First-principles data

Calculations on a neutral vacant vanadium site in tetragonal Hf2VAuC in P4/mmm, no. 123 (30-atom simulation cell) with GGA-PBEsol yield a density of states within about 0.4 eV of the Fermi level of 0.639 states/eV per atom, a spin polarisation near the Fermi level of -0.33 %, a net spin moment of the cell of 4.661 μB and a largest spin moment on one atom of 1.064 μB.
Calculations on Au substituting for Fe in Lu2FeS4 in Fd-3m (1 in 4) with GGA-PBEsol yield a density of states within about 0.4 eV of the Fermi level of 0.375 states/eV per atom, a spin polarisation near the Fermi level of -87.87 %, a net spin moment of the cell of 13 μB and a largest spin moment on one atom of 3.355 μB.
Calculations on Pt substituting for Ta (site 1 of 2) in 6R-TaS2 in R3m (1 in 8) with r2SCAN+D3(BJ) yield a density of states within about 0.4 eV of the Fermi level of 0.505 states/eV per atom.
Calculations on a neutral Al-on-Ti antisite in TiCo5Al4 in P4/mmm (40-atom cell) with r²SCAN (remark: doubtful: the cells may be in different spin or electronic states, so their differences needn't come from the stated change) yield a density of states within about 0.4 eV of the Fermi level of 0.360 states/eV per atom, a net spin moment of the cell of 3.886 μB and a largest spin moment on one atom of 0.568 μB.
Calculations on tetragonal Nb3B2 in P4/mbm, no. 127 with r2SCAN+rVV10 yield a density of states within about 0.4 eV of the Fermi level of 0.286 states/eV per atom.
Calculations on an aluminum substitutional on iron (next to 3 Fe and 5 Si) in trigonal Fe2Si in P-3m1, no. 164 (1 out of 24) with GGA-PBEsol yield a density of states within about 0.4 eV of the Fermi level of 0.642 states/eV per atom, a spin polarisation near the Fermi level of 20.17 %, a net spin moment of the cell of 24.9 μB and a largest spin moment on one atom of 2.602 μB.
Calculations on a neutral vacant platinum site (site 1 of 4) in tetragonal TaPt9Cu2 in P4/mmm, no. 123 (24-atom simulation cell) with r²SCAN yield a density of states within about 0.4 eV of the Fermi level of 0.824 states/eV per atom.
Calculations on tetragonal Rh2AgGa2 in P4/mbm, no. 127 with GGA-PBEsol yield a density of states within about 0.4 eV of the Fermi level of 0.392 states/eV per atom.
Calculations on a zinc substitutional on tin in hexagonal NbNiSn in P6_3/mmc, no. 194 (1 out of 12) with r2SCAN+SOC yield a density of states within about 0.4 eV of the Fermi level of 0.744 states/eV per atom.
Calculations on a nickel substitutional on copper in eta-carbide-type Ti4Cu2O (1 out of 8) with GGA-PBEsol yield a density of states within about 0.4 eV of the Fermi level of 0.918 states/eV per atom, a spin polarisation near the Fermi level of -3.26 %, a net spin moment of the cell of 2.596 μB and a largest spin moment on one atom of 0.186 μB.
Calculations on orthorhombic Mg2RuAl in Cmcm, no. 63 with GGA-PBEsol yield a density of states within about 0.4 eV of the Fermi level of 0.524 states/eV per atom.
Calculations on Sc3Ni2In4 in P-6 with r²SCAN yield a density of states within about 0.4 eV of the Fermi level of 0.378 states/eV per atom.
With BEEF-vdW, we obtain for Sr3Zn2Sn2 in C2/m a density of states within about 0.4 eV of the Fermi level of 0.496 states/eV per atom.
Calculations on tetragonal Ca4AgAuCu8As6 in I-42m, no. 121 with HSE yield a density of states within about 0.4 eV of the Fermi level of 0.220 states/eV per atom.
With HSE, we obtain for orthorhombic La2Cu3Pd3Ni4 in Cmmm, no. 65 a density of states within about 0.4 eV of the Fermi level of 0.353 states/eV per atom.
Calculations on a tin substitutional on bismuth in tetragonal Ca2BiAs in P4/mmm, no. 123 (1 out of 8) with OFR2 yield a density of states within about 0.4 eV of the Fermi level of 0.401 states/eV per atom.
With LDA, we obtain for hexagonal Ca2Cu2AsSb in P-6m2, no. 187 (remark: doubtful: the average over energy may be far from the value at the Fermi level itself, and can even change the other way) a density of states within about 0.4 eV of the Fermi level of 0.247 states/eV per atom.
With r2SCAN+rVV10, we obtain for Pd substituting for Rh in Hf2RuRh in Fm-3m (1 in 8) a density of states within about 0.4 eV of the Fermi level of 0.674 states/eV per atom.
Calculations on a mercury substitutional on gallium (9-fold site) in hexagonal YPd6Ga4 in P-6m2, no. 187 (1 out of 12) with r2SCAN+SOC yield a density of states within about 0.4 eV of the Fermi level of 0.386 states/eV per atom.
Calculations on a neutral nickel-on-platinum antisite defect (8-fold site) in trigonal Pt2Ni3Sn4 in P3m1, no. 156 (36-atom simulation cell) with r2SCAN+rVV10 yield a density of states within about 0.4 eV of the Fermi level of 0.431 states/eV per atom.
Calculations on a neutral vacant aluminum site (14-fold site) in tetragonal Ru3CoNi2Al6 in I4/mmm, no. 139 (24-atom simulation cell) with HSE yield a density of states within about 0.4 eV of the Fermi level of 0.266 states/eV per atom.
Calculations on a chlorine substitutional on selenium (next to 3 Nb) in hexagonal NbMo3S4Se4 in P-6m2, no. 187 (1 out of 16) with r2SCAN+rVV10 yield a density of states within about 0.4 eV of the Fermi level of 0.166 states/eV per atom.
With r²SCAN, we obtain for a neutral vacant nickel site (6-fold site) in tetragonal PdNi5Se8 in I-4m2, no. 119 (28-atom simulation cell) a density of states within about 0.4 eV of the Fermi level of 0.596 states/eV per atom.
With HSE, we obtain for hexagonal Mg7In in P-6m2, no. 187 a density of states within about 0.4 eV of the Fermi level of 0.366 states/eV per atom.